Calculated properties

a dielectric-dependent hybrid with spin–orbit coupling gives KNbO3/LaGa0.25Sc0.75O3 on LaScO3(001) a hole barrier from the first layer into the second of 0.268 eV, a calculated first layer's gap of 2.79 eV and a calculated second layer's gap of 6.35 eV.
r2SCAN+rVV10 gives a rutile RuO$_{2}$(110)/rock-salt ErAs(100) junction a work of separation of 1.95 J/m², a shortest distance across of 2.04 Å and a contact potential of 1.44 eV.
r2SCAN+rVV10 predicts that a hexagonal VB$_{2}$(10$\bar{1}$1)/orthorhombic NiSi(001) junction, lattice match 2 has a work of separation of 2.93 J/m², a shortest distance across of 2.00 Å and a contact potential of 0.0947 eV.
r2SCAN with hybrid band edges gives amorphous Ti0.8Mg0.2O1.8 on GaN (remark: a learned potential made the glass) a hole barrier of 1.07 eV.
r2SCAN+rVV10 with HSE06 band edges gives single-layer InSe/Ru(0001) (remark: this method failed a lab check: a barrier's change between two contacts, against spectra) an electron barrier of 0.408 eV and a hole barrier of 2.00 eV.
r2SCAN+rVV10 with HSE06 band edges predicts that trigonal CaCd$_{2}$Sb$_{2}$(0001) with a tetragonal FePt(101) overlayer (remark: this method failed a lab check: a barrier's change between two metals on one substrate) has an electron barrier of 0.233 eV and a hole barrier of 0.347 eV.
r2SCAN+rVV10 with HSE06 band edges gives Pn-3m SiC2N4(100) on P21/c HfO2(11-1) a valence offset (film less substrate) of 0.551 eV and a conduction offset (film less substrate) of 0.449 eV.
r2SCAN+rVV10 predicts that P6/mmm YCu5(0001) on P6/mmm YCo5(0001) has a work of separation of 4.33 J/m², a shortest distance across of 2.48 Å and a contact potential of -0.383 eV.
r2SCAN+rVV10 with HSE06 band edges gives the trigonal SrMg$_{2}$N$_{2}$(0001)/cubic CsHgF$_{3}$(100) heterointerface a valence offset (film less substrate) of 1.52 eV and a conduction offset (film less substrate) of 2.13 eV.
r2SCAN+rVV10 with HSE06 band edges predicts that I4/mmm Pt2Si(100) on C2/m Gd3BiO3(100) (remark: this method failed a lab check: a barrier's change between two metals on one substrate; 4f levels left out) has an electron barrier of 1.09 eV and a hole barrier of -0.467 eV.
r2SCAN+rVV10 predicts that a tetragonal PtS(100)/InSe(0001) (P6$_{3}$/mmc) junction, lattice match 2 has a work of separation of 0.665 J/m², a shortest distance across of 2.42 Å and an interface dipole of 0.833 eV.
r2SCAN+rVV10 predicts that an orthorhombic NbB(001)/SnSe(100) (Pnma) junction has a shortest distance across of 2.40 Å and an interface dipole of -0.450 eV.
r2SCAN+rVV10 predicts that indium aluminum telluride (InAlTe$_{3}$) (space group Cc) has a formation energy of -0.5 eV per atom.
HSE06 with r2SCAN's spin-orbit shift predicts that a GaGeTe/SnS$_{2}$ van der Waals heterostructure (remark: unreliable, as it has next to no gap) has a calculated lower sheet's gap of 2.46 eV and a calculated upper sheet's gap of 1.58 eV.
r2SCAN+rVV10 gives a pyrochlore Bi$_{2}$Ir$_{2}$O$_{7}$(111)/trigonal HfS$_{2}$(0001) junction (remark: this method failed a lab check: work of separation) a work of separation of 0.982 J/m².
r2SCAN+rVV10 predicts that a cubic YSb(100)/cubic PbS(100) junction, lattice match 2 has a shortest distance across of 2.85 Å and an interface dipole of 0.185 eV.